First-principles data

* ordered SnNCl0.5Br0.5, two-dimensional (2D) nanosheet: PBE (remark: doubtful) electron affinity (EA) 6.16 eV
* ZnGa2Se4, two-dimensional (2D) nanosheet: HSE06 electron affinity (EA) 3.84 eV
* BiSbI6, two-dimensional (2D) nanosheet: LDA electron affinity (EA) 4.08 eV
* ZrSnS4, two-dimensional (2D) nanosheet: r2SCAN electron affinity (EA) 6.25 eV
* NiBr2, two-dimensional (2D) nanosheet: PBEsol electron affinity (EA) 5.13 eV
* ZrAsBr, two-dimensional (2D) nanosheet, uniaxial strain of +1.2% in the sheet plane, transverse to the shortest primitive vector: PBEsol (remark: doubtful) electron affinity (EA) 3.58 eV
* HfZrSeS3O2, two-dimensional (2D) nanosheet, ε_biax = -2% in plane: HSEsol (remark: doubtful) electron affinity (EA) 3.72 eV
* GeSiCS, sheet: WC (remark: doubtful) electron affinity (EA) 3.30 eV
* ordered Ge0.5Sn0.5Se2, two-dimensional (2D) nanosheet: LDA electron affinity (EA) 5.70 eV
* SnW3Se6Te2, two-dimensional (2D) nanosheet: PBE0@PBE (remark: doubtful: the step to a band edge, which was taken from another method's bands, may not hold here) electron affinity (EA) 4.19 eV
* Sb2Te3, sheet, +1.5% biaxial strain in its plane: HSE06 electron affinity (EA) 4.39 eV
* SnSc2Se4, sheet: HSE06 (remark: doubtful) electron affinity (EA) 4.71 eV
* PbO, two-dimensional (2D) nanosheet: PW91 electron affinity (EA) 1.84 eV
* InTe, two-dimensional (2D) nanosheet: PBEsol electron affinity (EA) 4.17 eV
* GeSb2S4, two-dimensional (2D) nanosheet, ε_biax = -1% in plane: LDA (remark: doubtful) electron affinity (EA) 6.01 eV
* InGaSe2, sheet, -0.8% uniaxial strain in its plane, at right angles to a shortest lattice vector: LDA (remark: doubtful) electron affinity (EA) 4.76 eV
* Mo2SSe3, sheet, +1.6% uniaxial strain along a shortest lattice vector: LDA (remark: doubtful) electron affinity (EA) 3.80 eV
* AlBP2, two-dimensional (2D) nanosheet: HSE06@PBE electron affinity (EA) 3.29 eV
* ordered Sn0.5Ge0.5O2, two-dimensional (2D) nanosheet, +1.6% uniaxial strain along the shortest lattice vector, other dimensions fixed: PBEsol electron affinity (EA) 5.56 eV
* PbSnCl4, two-dimensional (2D) nanosheet, uniaxial Δa/a_0 = +1%, with a the shortest lattice vector: r2SCAN electron affinity (EA) 4.25 eV
* GeAsSe, two-dimensional (2D) nanosheet, uniaxial strain of +1% in the sheet plane, transverse to the shortest primitive vector: HSE06@PBE electron affinity (EA) 3.65 eV
* ordered InTe0.5Se0.25S0.25, two-dimensional (2D) nanosheet, +1.5% uniaxial strain along the shortest lattice vector, other dimensions fixed: LDA (remark: doubtful) electron affinity (EA) 4.72 eV
* ordered NbMo0.5W0.5S4, two-dimensional (2D) nanosheet: LDA electron affinity (EA) 6.12 eV
* PbSe, two-dimensional (2D) nanosheet: PBEsol electron affinity (EA) 3.28 eV
* MoSeTe, two-dimensional (2D) nanosheet: PBEsol electron affinity (EA) 3.69 eV
* Sb2Se2Te, two-dimensional (2D) nanosheet, ε_biax = -1.6% in plane: LDA (remark: doubtful) electron affinity (EA) 4.66 eV
* ordered W0.5Mo0.5S2, two-dimensional (2D) nanosheet, uniaxial strain of -0.75% in the sheet plane, transverse to the shortest primitive vector: LDA electron affinity (EA) 4.38 eV
* ordered Mo0.75W0.25S2, two-dimensional (2D) nanosheet: LDA electron affinity (EA) 4.29 eV
* HgGeCl6, sheet: PBEsol electron affinity (EA) 4.93 eV
* W2Se3S, sheet, -2% biaxial strain in its plane: PBE electron affinity (EA) 3.51 eV
* BiTeCl, two-dimensional (2D) nanosheet, uniaxial Δa/a_0 = +0.8%, with a the shortest lattice vector: HSE06+D3(BJ) (remark: doubtful) electron affinity (EA) 3.90 eV
* BiScSe2Te, two-dimensional (2D) nanosheet: revPBE electron affinity (EA) 4.91 eV